DFT results

crystal; symmetry; case; method; result
YAgAs; No. 187; on the lattice of YPdAs; r²SCAN; "DOS near EF (about ±0.2 eV) 0.500 states/eV per atom; Fermi velocity averaged over the Fermi surface 4.676 10⁵ m/s; free-carrier plasma energy averaged over all directions 4.017 eV; in-plane Drude plasma frequency 4.011 eV; Drude plasma frequency for light polarized along c 4.030 eV; direction-averaged resistivity scaling figure of merit (ρ0λ) 15.34 10⁻¹⁶ Ω m²"
ScInBiO2; No. 107; +2.4% biaxial strain in the (001) plane, other dimensions held; r²SCAN; "DOS near EF (about ±0.2 eV) 0.209 states/eV per atom; elastic strain energy 13.24 meV atom⁻¹; mean in-plane stress σ∥ (positive = tensile) 4.497 GPa"